First-principles data

We ran r²SCAN on chalcopyrite ZnSnP2 (I-42d) and found that its κ$_{L}$ along the highest-κ direction at 300 K (r2SCAN, BTE) is 38.78 W/m·K.
We ran r2SCAN+rVV10 on SnAsS (P$\bar{1}$) and found that its κ$_{L}$ along the highest-κ direction at 300 K (r2SCAN, BTE) is 6.26 W/m·K.
When calcium monoaluminate (P2$_{1}$) (temperature: 300) is calculated with r²SCAN, the κ$_{L}$ along the highest-κ direction at 300 K (r2SCAN, BTE) is 3.01 W/m·K, the r2SCAN-BTE orientationally averaged lattice thermal conductivity at 300 K in the isotopically pure limit is 2.70 W/m·K, the 4-phonon to total scattering rate ratio for heat-carrying modes (phonon BTE, r2SCAN, 300 K) is 11.0 %, the phonon mean free path at which the normalized cumulative κ$_{L}$ reaches 0.5 (BTE with r2SCAN, T = 300 K) is 18.8 nm, the BTE-calculated LTC along the a axis at 300 K using r2SCAN is 2.76 W/m·K and the r2SCAN lattice thermal conductivity κ$_{L}$ in the b direction at 300 K from the phonon Boltzmann equation is 2.47 W/m·K.
When MoSr$_{5}$N$_{5}$ (C2/m) is calculated with r2SCAN+rVV10, the κ$_{L}$ along the highest-κ direction at 300 K (r2SCAN, BTE) is 2.61 W/m·K.
We ran r²SCAN on ordered Ga$_{0.5}$Al$_{0.5}$N (Pna2$_{1}$) (temperature: 300) and found that its κ$_{L}$ along the highest-κ direction at 300 K (r2SCAN, BTE) is 111.11 W/m·K, its r2SCAN-BTE orientationally averaged lattice thermal conductivity at 300 K in the isotopically pure limit is 113.11 W/m·K, its 4-phonon to total scattering rate ratio for heat-carrying modes (phonon BTE, r2SCAN, 300 K) is 2.0 %, its phonon mean free path at which the normalized cumulative κ$_{L}$ reaches 0.5 (BTE with r2SCAN, T = 300 K) is 854.9 nm, its BTE-calculated LTC along the a axis at 300 K using r2SCAN is 107.90 W/m·K and its r2SCAN lattice thermal conductivity κ$_{L}$ in the b direction at 300 K from the phonon Boltzmann equation is 107.06 W/m·K.
We ran r²SCAN on ZrSrTeO$_{6}$ (P312) and found that its κ$_{L}$ along the highest-κ direction at 300 K (r2SCAN, BTE) is 6.05 W/m·K.
When Hg$_{2}$GeS$_{4}$ (I$\bar{4}$2m) is calculated with r²SCAN, the κ$_{L}$ along the highest-κ direction at 300 K (r2SCAN, BTE) is 0.67 W/m·K.
When GaMg$_{2}$AgTe$_{4}$ (I$\bar{4}$2m) is calculated with r2SCAN+rVV10, the κ$_{L}$ along the highest-κ direction at 300 K (r2SCAN, BTE) is 2.59 W/m·K.
When VCdO$_{3}$Cl (Pnma) is calculated with r²SCAN, the κ$_{L}$ along the highest-κ direction at 300 K (r2SCAN, BTE) is 3.49 W/m·K.
We ran r2SCAN+rVV10 on Sn$_{2}$BeMgSb$_{4}$ (I$\bar{4}$) and found that its κ$_{L}$ along the highest-κ direction at 300 K (r2SCAN, BTE) is 11.30 W/m·K.
We ran r²SCAN on SrZnAsF (P4/nmm) and found that its κ$_{L}$ along the highest-κ direction at 300 K (r2SCAN, BTE) is 4.87 W/m·K.
When ordered Hg$_{0.125}$Cd$_{0.875}$Te (F$\bar{4}$3m) is calculated with r2SCAN+rVV10, the κ$_{L}$ along the highest-κ direction at 300 K (r2SCAN, BTE) is 1.79 W/m·K.
We ran r²SCAN on Al$_{2}$Mg$_{2}$CaN$_{4}$ (Cm) and found that its κ$_{L}$ along the highest-κ direction at 300 K (r2SCAN, BTE) is 17.67 W/m·K.
When Mg3ZnS4 (P-43m) is calculated with r²SCAN, the κ$_{L}$ along the highest-κ direction at 300 K (r2SCAN, BTE) is 17.73 W/m·K, the r2SCAN-BTE orientationally averaged lattice thermal conductivity at 300 K in the isotopically pure limit is 18.66 W/m·K, the 4-phonon to total scattering rate ratio for heat-carrying modes (phonon BTE, r2SCAN, 300 K) is 9.0 %, the phonon mean free path at which the normalized cumulative κ$_{L}$ reaches 0.5 (BTE with r2SCAN, T = 300 K) is 70.0 nm, the BTE-calculated LTC along the a axis at 300 K using r2SCAN is 17.73 W/m·K and the r2SCAN lattice thermal conductivity κ$_{L}$ in the b direction at 300 K from the phonon Boltzmann equation is 17.73 W/m·K.
When SnRu (P2$_{1}$3) is calculated with r²SCAN, the κ$_{L}$ along the highest-κ direction at 300 K (r2SCAN, BTE) is 5.04 W/m·K.
We ran r²SCAN on TiThO$_{4}$ (I4$_{1}$/a) (temperature: 300) and found that its κ$_{L}$ along the highest-κ direction at 300 K (r2SCAN, BTE) is 5.42 W/m·K, its r2SCAN-BTE orientationally averaged lattice thermal conductivity at 300 K in the isotopically pure limit is 5.35 W/m·K, its 4-phonon to total scattering rate ratio for heat-carrying modes (phonon BTE, r2SCAN, 300 K) is 2.7 %, its phonon mean free path at which the normalized cumulative κ$_{L}$ reaches 0.5 (BTE with r2SCAN, T = 300 K) is 31.0 nm, its BTE-calculated LTC along the a axis at 300 K using r2SCAN is 5.31 W/m·K and its r2SCAN lattice thermal conductivity κ$_{L}$ in the b direction at 300 K from the phonon Boltzmann equation is 5.31 W/m·K.
We ran r2SCAN+rVV10 on GaAlSb2 (P-4m2) and found that its κ$_{L}$ along the highest-κ direction at 300 K (r2SCAN, BTE) is 43.21 W/m·K.
When TlEr3Te2 (C2/m) (temperature: 300) is calculated with r2SCAN+rVV10 (remark: without scattering by electrons; metallic, and in good metals electrons carry most of the heat; the lattice part leaves out scattering by electrons, so may be too high), the κ$_{L}$ along the highest-κ direction at 300 K (r2SCAN, BTE) is 8.61 W/m·K, the r2SCAN-BTE orientationally averaged lattice thermal conductivity at 300 K in the isotopically pure limit is 6.99 W/m·K, the BTE-calculated LTC along the a axis at 300 K using r2SCAN is 7.90 W/m·K, the r2SCAN lattice thermal conductivity κ$_{L}$ in the b direction at 300 K from the phonon Boltzmann equation is 5.77 W/m·K and the c-axis phonon thermal conductivity κ$_{ph}$ at T = 300 K (Boltzmann transport equation, r²SCAN meta-GGA) is 7.78 W/m·K.
When pyrite-type cadmium peroxide is calculated with r²SCAN, the κ$_{L}$ along the highest-κ direction at 300 K (r2SCAN, BTE) is 9.78 W/m·K.
We ran r2SCAN+rVV10 on AlInCdSe$_{4}$ (I$\bar{4}$) and found that its κ$_{L}$ along the highest-κ direction at 300 K (r2SCAN, BTE) is 4.81 W/m·K.
We ran r²SCAN on Ca3Al2P4 (C2/c) and found that its κ$_{L}$ along the highest-κ direction at 300 K (r2SCAN, BTE) is 2.93 W/m·K.
We ran r2SCAN+rVV10 on ordered Mg$_{0.5}$Zn$_{0.5}$Te (P$\bar{4}$m2) and found that its κ$_{L}$ along the highest-κ direction at 300 K (r2SCAN, BTE) is 12.40 W/m·K and its isotope effect P = κ$_{pure}$/κ$_{nat}$ − 1 on the lattice thermal conductivity at 300 K in vdW-corrected r2SCAN is 3.7 %.
When SnBeAg$_{2}$Te$_{4}$ (I$\bar{4}$) (temperature: 300) is calculated with r²SCAN, the κ$_{L}$ along the highest-κ direction at 300 K (r2SCAN, BTE) is 1.80 W/m·K, the r2SCAN-BTE orientationally averaged lattice thermal conductivity at 300 K in the isotopically pure limit is 1.77 W/m·K, the 4-phonon to total scattering rate ratio for heat-carrying modes (phonon BTE, r2SCAN, 300 K) is 21.1 %, the phonon mean free path at which the normalized cumulative κ$_{L}$ reaches 0.5 (BTE with r2SCAN, T = 300 K) is 87.9 nm, the BTE-calculated LTC along the a axis at 300 K using r2SCAN is 1.80 W/m·K and the r2SCAN lattice thermal conductivity κ$_{L}$ in the b direction at 300 K from the phonon Boltzmann equation is 1.80 W/m·K.
When HfZnN$_{2}$ (P3m1) is calculated with r²SCAN, the κ$_{L}$ along the highest-κ direction at 300 K (r2SCAN, BTE) is 9.48 W/m·K.
We ran r²SCAN on ordered Hg$_{0.2}$Cd$_{0.8}$S (R3m) and found that its κ$_{L}$ along the highest-κ direction at 300 K (r2SCAN, BTE) is 3.17 W/m·K.
We ran r²SCAN on ScCuSrS$_{3}$ (Cmcm) and found that its κ$_{L}$ along the highest-κ direction at 300 K (r2SCAN, BTE) is 4.04 W/m·K.
When CuY$_{5}$Te$_{4}$ (C2/m) (temperature: 300) is calculated with r2SCAN+rVV10 (remark: without scattering by electrons; metallic, and in good metals electrons carry most of the heat; the lattice part leaves out scattering by electrons, so may be too high), the κ$_{L}$ along the highest-κ direction at 300 K (r2SCAN, BTE) is 8.94 W/m·K, the r2SCAN-BTE orientationally averaged lattice thermal conductivity at 300 K in the isotopically pure limit is 7.90 W/m·K, the BTE-calculated LTC along the a axis at 300 K using r2SCAN is 8.31 W/m·K, the r2SCAN lattice thermal conductivity κ$_{L}$ in the b direction at 300 K from the phonon Boltzmann equation is 8.53 W/m·K and the c-axis phonon thermal conductivity κ$_{ph}$ at T = 300 K (Boltzmann transport equation, r²SCAN meta-GGA) is 8.05 W/m·K.
When ordered CuAlSe$_{0.5}$S$_{1.5}$ (C2) is calculated with r²SCAN, the κ$_{L}$ along the highest-κ direction at 300 K (r2SCAN, BTE) is 6.32 W/m·K.
We ran r2SCAN+rVV10 on molybdenum(IV) selenide (R3m) and found that its κ$_{L}$ along the highest-κ direction at 300 K (r2SCAN, BTE) is 49.71 W/m·K.
When antifluorite Mg2Ge (Fm-3m) is calculated with r2SCAN+rVV10, the κ$_{L}$ along the highest-κ direction at 300 K (r2SCAN, BTE) is 10.44 W/m·K.
When Mg2AsN3 (Cmc21) is calculated with r2SCAN+rVV10, the κ$_{L}$ along the highest-κ direction at 300 K (r2SCAN, BTE) is 51.29 W/m·K.
We ran r2SCAN+rVV10 on HgZn4S5 (R3m) and found that its κ$_{L}$ along the highest-κ direction at 300 K (r2SCAN, BTE) is 3.97 W/m·K.